Compound	Symmetry	Case	Functional	Remark	Substitution energy [eV]
cubic Mg₃ZnO₄	P4̄3m	phosphorus substituting for oxygen (P_O), 1 in 16	DFT-r2SCAN	-	7.19
wurtzstannite Cu₂ZnSnS₄	-	mercury substituting for zinc (Hg_Zn), 1 in 4	DFT-r2SCAN	-	1.57
Hf2Zn	I4/mmm	Zr substituting for Hf, 1 in 18	DFT-PBEsol	-	0.01
ZrPtSi	P63mc	Ni substituting for Pt, 1 in 12	DFT-PBEsol	-	0.66
orthorhombic V₃GaC	Cmcm	boron substituting for carbon (B_C), 1 in 6	DFT-r2SCAN	-	0.93
orthorhombic Ga₇BAs₄Sb₄	Amm2	selenium substituting for arsenic (Se_As) (site 1 of 3), 1 in 8	OFR2	doubtful: it includes the strain energy of another functional's geometry	0.34
rhombohedral Cu₂SnCl₆	R3	oxygen substituting for chlorine (O_Cl) (site 2 of 2), 1 in 24	HSE06+D3(BJ)	-	1.03
monoclinic CsHPtF₆	C2	gallium substituting for platinum (Ga_Pt), 1 in 4	DFT-r2SCAN	-	-4.26
rhombohedral Al₄Zr₂C₅	R3̄m	lanthanum substituting for zirconium (La_Zr), 1 in 8	MS1	doubtful: it includes the strain energy of another functional's geometry	3.70
hexagonal TaWMo₂Se₈	P6̄m2	chromium substituting for molybdenum (Cr_Mo), 1 in 6	rev-vdW-DF2	-	0.79
alpha-MoB2	P6/mmm	Se substituting for B, 1 in 16	r2SCAN+SOC	-	5.64
monoclinic Ga₇P₅Sb₂	Cm	indium substituting for gallium (In_Ga) (site 3 of 7), 1 in 21	MACE-MPA-0 (machine-learned potential)	-	0.25